DFT results

* kusachiite (copper bismuthate): DFT-PBEsol net magnetic moment 0.0 μB/atom
* Er2CuGe6 [Amm2]: DFT-r2SCAN (remark: 4f moments left out) net magnetic moment 0.0 μB/atom
* praseodymium silver arsenide (PrAgAs2) [Pnma, No. 62]: r²SCAN+rVV10 (remark: 4f moments left out) net magnetic moment 0.0 μB/atom
* bismuth gallium oxide (Bi3GaO6) [Cmc2_1, No. 36]: r²SCAN+rVV10 net magnetic moment 0.0 μB/atom
* silver metasilicate (Ag2SiO3) [P2_12_12_1, No. 19]: DFT-r2SCAN net magnetic moment 0.0 μB/atom
* intermetallic LiPdPb4 [I4/mcm, No. 140]: r²SCAN+rVV10 net magnetic moment 0.0 μB/atom
* L21 Ni2HfAl: DFT-r2SCAN net magnetic moment 0.0 μB/atom
* cubic double perovskite barium magnesium tungstate: DFT-r2SCAN net magnetic moment 0.0 μB/atom
* ordered ZnPbSb0.5P1.5 [C2, No. 5]: r²SCAN+rVV10 net magnetic moment 0.0 μB/atom
* HfTi3C4 [Cmmm]: DFT-r2SCAN net magnetic moment 0.0 μB/atom
* thallium copper sulfide (TlCu3S3) [Pm-3n, No. 223]: DFT-r2SCAN net magnetic moment 0.0 μB/atom
* KYGeS4 [P2_1, No. 4]: DFT-r2SCAN net magnetic moment 0.0 μB/atom